Li3BiO4 in P42/mnm by r2SCAN -> formation enthalpy -1.68 eV/atom
MgSrGe2O6 in #15 by r2SCAN -> formation enthalpy -2.46 eV/atom
LaYW2C3 (lanthanum yttrium tungsten carbide) in #8 by r2SCAN -> formation enthalpy -0.30 eV/atom
Ti-Ni-Ir-Zn compound TiNiIrZn in #216 by r2SCAN -> formation enthalpy -0.59 eV/atom
Sc2Nb in C2/m by r2SCAN -> formation enthalpy 0.08 eV/atom
Ba2Pd5B4 (barium palladium boride) in #12 by r2SCAN -> formation enthalpy -0.44 eV/atom
ZnMnF6 (zinc manganese fluoride) in #163 by r2SCAN+U -> formation enthalpy -2.57 eV/atom
SrVF5 (strontium vanadium fluoride) in #15 by r2SCAN+U -> formation enthalpy -3.65 eV/atom
Hf2Se3 (hafnium selenide) in #11 by r2SCAN -> formation enthalpy -1.43 eV/atom
Sc-Mn-Fe compound Sc2MnFe2 in #59 by r2SCAN -> formation enthalpy 0.02 eV/atom
Tl4Y3PuSe8 in R-3m by r2SCAN+rVV10 -> formation enthalpy -1.55 eV/atom
Cs4GeCl6 in #167 by r2SCAN+rVV10 -> formation enthalpy -1.98 eV/atom
Ir-Pt compound Ir4Pt in #71 by r2SCAN -> formation enthalpy 0.04 eV/atom
BaAg2F6 in C2/c by r2SCAN -> formation enthalpy -2.20 eV/atom
PrNiGa2 in Cmmm by r2SCAN -> formation enthalpy -0.68 eV/atom
CrPt5Sb (chromium platinum antimonide) in #123 by r2SCAN -> formation enthalpy -0.34 eV/atom
FrLi2At3 in Cmcm by r2SCAN+rVV10 -> formation enthalpy -1.29 eV/atom
La-Zn-Al compound LaZn2Al3 in #191 by r2SCAN -> formation enthalpy -0.36 eV/atom
Ba-Ir-Cu-Zn compound BaIrCuZn in #160 by r2SCAN -> formation enthalpy -0.23 eV/atom
KBeGaBr4 (potassium beryllium gallium bromide) in #11 by r2SCAN+rVV10 -> formation enthalpy -1.21 eV/atom
Eu2Pt3Si5 (europium platinum silicide) in #72 by r2SCAN -> formation enthalpy -0.95 eV/atom
cesium pentafluoroaluminate in #31 by r2SCAN -> formation enthalpy -3.51 eV/atom
Tl2BaMnCl6 (thallium barium manganese chloride) in #14 by r2SCAN+U+rVV10 -> formation enthalpy -1.79 eV/atom
Y2Ni4RuGe3 (yttrium nickel ruthenium germanide) in #115 by r2SCAN -> formation enthalpy -0.58 eV/atom